{"formula": "am-Ga2O3", "case": "O atom (bonded to 3 Ga; 2.63 Å from the defect) at an O vacancy with one H 3.0 Å away (charge -1; as H on metal; the missing O was bonded to 3 Ga; the metals nearest to the vacant site are Ga at 1.0 Å, Ga at 1.8 Å, Ga at 2.5 Å, Ga at 3.0 Å and Ga at 3.2 Å)", "xc": "HSE06 on r²SCAN geometries", "remark": "such values missed their lab check; a learned potential made the glass; metals trap two of the electrons; includes a lasting rearrangement of the glass", "¹⁷O C_Q [MHz]": 5.94}